Simulation summary

At the DFT-r2SCAN level, the (110) surface of ScInN2 (P4/mmm) (9.1 Å film) shows an average nearest-neighbor distance of 2.232 angstrom, a film thickness (nucleus to nucleus) of 6.963 angstrom and a minimum interatomic distance of 2.166 angstrom. According to DFT-PBE, the (110) facet of CaSO4 (calcium sulfate) (F-43m) (film 9.1 angstroms in thickness) has an average nearest-neighbor distance of 1.591 angstrom, a film thickness (nucleus to nucleus) of 8.176 angstrom and a minimum interatomic distance of 1.441 angstrom. At the DFT-PBEsol level, the Fe3CoPdNi (010) surface (Amm2) (film 7.3 angstroms in thickness) shows an average nearest-neighbor distance of 2.441 angstrom, a film thickness (nucleus to nucleus) of 5.668 angstrom and a minimum interatomic distance of 2.382 angstrom. At the DFT-PBEsol level, the O3-sodium cobalt oxide (11-20) surface (film 8.7 angstroms in thickness) shows an average nearest-neighbor distance of 1.974 angstrom, a film thickness (nucleus to nucleus) of 7.897 angstrom and a minimum interatomic distance of 1.820 angstrom. At the DFT-PBE level, the (100) facet of CuInSe2 (copper indium diselenide) (Pmn2_1) (film 6.2 angstroms in thickness) shows an average nearest-neighbor distance of 2.456 angstrom, a film thickness (nucleus to nucleus) of 4.593 angstrom and a minimum interatomic distance of 2.382 angstrom. According to DFT-PBEsol, the Zr2CN (11-20) surface (R-3m) (film 6.5 angstroms in thickness) has an average nearest-neighbor distance of 2.151 angstrom, a film thickness (nucleus to nucleus) of 4.797 angstrom and a minimum interatomic distance of 2.135 angstrom. At the PBE+D3(BJ) level, a sheet of HfMoS4 (Pm) (1 layer) shows an average nearest-neighbor distance of 2.448 angstrom, a vertical distance between the top and bottom atoms of 3.176 angstrom, a unit-cell edge length a of 3.298 angstrom and a b of 5.835 angstrom. According to DFT-PBEsol, the 1T-nickel ditelluride (10-11) surface (P-3m1) (film 11.1 angstroms in thickness) has an average nearest-neighbor distance of 2.514 angstrom, a film thickness (nucleus to nucleus) of 8.785 angstrom and a minimum interatomic distance of 2.488 angstrom. At the rev-vdW-DF2 level, a 2D sheet of GeSb2Se2Te2 (R3m) (1L) shows an average nearest-neighbor distance of 2.880 angstrom, a vertical distance between the top and bottom atoms of 10.52 angstrom and a unit-cell edge length a of 4.123 angstrom. According to PBE+D3(BJ), a 2D sheet of HfVS4 (P2/m) (number of layers: 2) has an average nearest-neighbor distance of 2.414 angstrom, a vertical distance between the top and bottom atoms of 8.611 angstrom and an average interlayer distance d of 5.620 angstrom. According to DFT-r2SCAN, the ReGe2 (100) surface (C2/m) (film 4.0 angstroms in thickness) has an average nearest-neighbor distance of 2.496 angstrom, a film thickness (nucleus to nucleus) of 2.083 angstrom and a minimum interatomic distance of 2.494 angstrom. At the DFT (LDA) level, a 2D sheet of ordered Sn0.5Ge0.5CrTe3 shows an average nearest-neighbor distance of 2.630 angstrom, a vertical distance between the top and bottom atoms of 3.365 angstrom, a unit-cell edge length a of 6.780 angstrom, a mean nearest-neighbour (NN) distance of germanium for a coordination number of 4 of 2.580 angstrom and a mean nearest-neighbour (NN) distance of tin for a coordination number of 4 of 2.704 angstrom. According to DFT-PBEsol, the CoPtNi (010) surface (Imm2) (film 7.2 angstroms in thickness) has an average nearest-neighbor distance of 2.472 angstrom, a film thickness (nucleus to nucleus) of 5.317 angstrom and a minimum interatomic distance of 2.454 angstrom. According to DFT-PBEsol, the Tl3Br2I (11-20) surface (P-6m2) (film 6.8 angstroms in thickness) has an average nearest-neighbor distance of 3.121 angstrom, a film thickness (nucleus to nucleus) of 4.550 angstrom and a minimum interatomic distance of 2.970 angstrom. At the PBE+D3(BJ) level, a 2D sheet of TiSSe (P3m1) (number of layers: 2) shows an average nearest-neighbor distance of 2.452 angstrom, a vertical distance between the top and bottom atoms of 8.783 angstrom and an average interlayer distance d of 5.786 angstrom. According to DFT-PBE, a thin film exposing the (0001) face of Ag (silver) (ca. 7 Å thick, outermost silver exchanged for copper) has an average nearest-neighbor distance of 2.710 angstrom, a vertical distance between the top and bottom atoms of 4.248 angstrom and a nearest-neighbour separation between a substitutional atom and the host film of 2.710 angstrom. At the DFT-PBE level, the WMnAs (100) surface (P4/nmm) (film 9.4 angstroms in thickness) (remark: doubtful) shows an average nearest-neighbor distance of 2.459 angstrom, a film thickness (nucleus to nucleus) of 7.907 angstrom and a minimum interatomic distance of 2.384 angstrom. According to rev-vdW-DF2, a 2D sheet of orthorhombic germanium monosulfide (number of layers: 2) has an average nearest-neighbor distance of 2.433 angstrom, a vertical distance between the top and bottom atoms of 7.860 angstrom and an average interlayer distance d of 5.239 angstrom. According to DFT-PBE, the (001) surface of Ta3Ge2Si4 (C2) (13.3 Å film) has an average nearest-neighbor distance of 2.601 angstrom, a film thickness (nucleus to nucleus) of 11.67 angstrom and a minimum interatomic distance of 2.523 angstrom. At the DFT-PBEsol level, the BaNi2AsP (100) surface (I4mm) (film 7.9 angstroms in thickness) shows an average nearest-neighbor distance of 2.414 angstrom, a film thickness (nucleus to nucleus) of 6.335 angstrom and a minimum interatomic distance of 2.132 angstrom. At the DFT-r2SCAN level, the (001) surface of rock-salt YN (Fm-3m) (14.6 Å film) shows an average nearest-neighbor distance of 2.384 angstrom, a film thickness (nucleus to nucleus) of 12.13 angstrom and a minimum interatomic distance of 2.345 angstrom. At the DFT-r2SCAN level, the PdF2-type magnesium fluoride (001) surface (film 4.9 angstroms in thickness) shows an average nearest-neighbor distance of 1.913 angstrom, a film thickness (nucleus to nucleus) of 3.840 angstrom and a minimum interatomic distance of 1.874 angstrom. According to DFT-PBEsol, the SnCdTe2 (11-20) surface (R-3m) (film 6.5 angstroms in thickness) has an average nearest-neighbor distance of 2.908 angstrom, a film thickness (nucleus to nucleus) of 4.483 angstrom and a minimum interatomic distance of 2.849 angstrom. According to PBE+D3(BJ), a 2D sheet of 6H-lead iodide (number of layers: 2) has an average nearest-neighbor distance of 3.242 angstrom, a vertical distance between the top and bottom atoms of 10.81 angstrom and an average interlayer distance d of 7.008 angstrom. At the DFT-r2SCAN level, the YTh3 (111) surface (Pm-3m) (film 5.7 angstroms in thickness) shows an average nearest-neighbor distance of 3.403 angstrom, a film thickness (nucleus to nucleus) of 3.191 angstrom and a minimum interatomic distance of 3.368 angstrom. According to DFT-PBE, the RuNiGe2 (010) surface (Pmn2_1) (film 17.0 angstroms in thickness) has an average nearest-neighbor distance of 2.421 angstrom, a film thickness (nucleus to nucleus) of 15.99 angstrom and a minimum interatomic distance of 2.394 angstrom. At the DFT-PBE level, the Ni2PI (010) surface (Cm) (film 5.6 angstroms in thickness) shows an average nearest-neighbor distance of 2.273 angstrom, a film thickness (nucleus to nucleus) of 4.344 angstrom and a minimum interatomic distance of 2.171 angstrom. At the DFT-PBE level, the (001) facet of VF2 (vanadium(II) fluoride) (P4_2/mnm) (film 6.6 angstroms in thickness) shows an average nearest-neighbor distance of 2.027 angstrom, a film thickness (nucleus to nucleus) of 4.836 angstrom and a minimum interatomic distance of 2.017 angstrom. According to DFT-PBE, the Ta2TiC3 (001) surface (Immm) (film 9.4 angstroms in thickness) has an average nearest-neighbor distance of 2.164 angstrom, a film thickness (nucleus to nucleus) of 7.843 angstrom and a minimum interatomic distance of 2.100 angstrom. According to DFT-PBEsol, the ordered Cd0.75Hg0.25Se0.25Te0.75 (11-20) surface (R3m) (film 9.1 angstroms in thickness) has an average nearest-neighbor distance of 2.713 angstrom, a film thickness (nucleus to nucleus) of 7.573 angstrom and a minimum interatomic distance of 2.600 angstrom. At the PBE+D3(BJ) level, a 2D sheet of BiAlS3 (P3m1) (number of layers: 3) shows an average nearest-neighbor distance of 2.425 angstrom, a vertical distance between the top and bottom atoms of 25.25 angstrom and an average interlayer distance d of 9.392 angstrom. At the DFT-r2SCAN level, the B-tantalum pentoxide (001) surface (C2/c) (film 5.4 angstroms in thickness) shows an average nearest-neighbor distance of 1.829 angstrom, a film thickness (nucleus to nucleus) of 5.202 angstrom and a minimum interatomic distance of 1.737 angstrom.